DFT results

[MS-B86bl] ZrPd2Mg (Fm-3m): ΔH_f = -0.74 eV atom⁻¹
[PBEsol] PdV2O6 (C2/m): ΔH_f = -1.94 eV atom⁻¹
[vdW-DF3-opt2] Ga5P2AsSb2 (R3m) (remark: doubtful: it includes the strain energy of another functional's geometry): ΔH_f = -0.21 eV atom⁻¹
[RPA@PBEsol] cubic Laves phase LaPt2 (remark: doubtful: it includes the strain energy of another functional's geometry): ΔH_f = -1.04 eV atom⁻¹
[HSE06] W3V (Cmcm) (remark: doubtful: it includes the strain energy of another functional's geometry): ΔH_f = -0.08 eV atom⁻¹
[optB88-vdW] Mg4IrAgGe2 (P-6m2): ΔH_f = -0.27 eV atom⁻¹
[PBEsol] Ti5Ge (Cmmm): ΔH_f = -0.29 eV atom⁻¹
[PBEsol] MgZnSn2P3Sb (P1): ΔH_f = -0.17 eV atom⁻¹
[MS1] Rb3AuI2 (I4/mmm): ΔH_f = -1.19 eV atom⁻¹
[r²SCAN+SOC] ordered CdS0.25Te0.75 (Pmn21) (remark: doubtful: it includes the strain energy of another functional's geometry): ΔH_f = -0.61 eV atom⁻¹
[SevenNet-l3i5 (machine-learned potential)] B4NAs2Bi (I-4): ΔH_f = 0.35 eV atom⁻¹
[HSE06] Sr2PdIn3 (Cm): ΔH_f = -0.63 eV atom⁻¹
[PBEsol] Pd3PtAs8 (R-3): ΔH_f = -0.41 eV atom⁻¹
[PBEsol] PbZrO3 (Cm): ΔH_f = -2.53 eV atom⁻¹
[PBEsol] HfMoN2 (Pmma): ΔH_f = -1.15 eV atom⁻¹
[PET-MAD-S 1.6+D3(BJ) (machine-learned potential)] Rb2Pb2S3 (C2/m): ΔH_f = -0.99 eV atom⁻¹
[LDA] laitakarite (Bi4Se2S): ΔH_f = -0.26 eV atom⁻¹
[r²SCAN] Cs3Rb3Zn2HgTe3 (Imm2): ΔH_f = -0.73 eV atom⁻¹
[PBEsol+D3(BJ)] GaAlPSb (Pmm2) (remark: doubtful: it includes the strain energy of another functional's geometry): ΔH_f = -0.17 eV atom⁻¹
[PBEsol] Sc4InAl3N8 (R3m): ΔH_f = -1.44 eV atom⁻¹
[r²SCAN] HfZr2S6 (R-3) (remark: doubtful: it includes the strain energy of another functional's geometry): ΔH_f = -1.83 eV atom⁻¹
[PBEsol] V2Ni3Pd (Pmm2): ΔH_f = -0.25 eV atom⁻¹
[r²SCAN] CaNiCu (Imma): ΔH_f = -0.11 eV atom⁻¹
[PBEsol] HfTa2C2 (Immm): ΔH_f = -0.75 eV atom⁻¹
[MACE-MPA-0 (machine-learned potential)] FeNiPd7 (Fmm2): ΔH_f = -0.06 eV atom⁻¹
[r²SCAN] Co2AlGe2 (P-3m1): ΔH_f = -0.19 eV atom⁻¹
[vdW-DF-C09] IrCu2Al (F-43m): ΔH_f = -0.34 eV atom⁻¹
[LDA] ordered InSe0.5S0.5 (R3m): ΔH_f = -0.54 eV atom⁻¹
[PET-OMAD-S (machine-learned potential)] Zr3Mo3N4 (R32): ΔH_f = -1.09 eV atom⁻¹
[LDA] Ag2SnSeTe2 (Cmc21) (remark: doubtful: it includes the strain energy of another functional's geometry): ΔH_f = -0.05 eV atom⁻¹
[r²SCAN-L] ScHfNi (P4/nmm): ΔH_f = -0.26 eV atom⁻¹
[PBEsol] ScLiSSe (R3m): ΔH_f = -1.68 eV atom⁻¹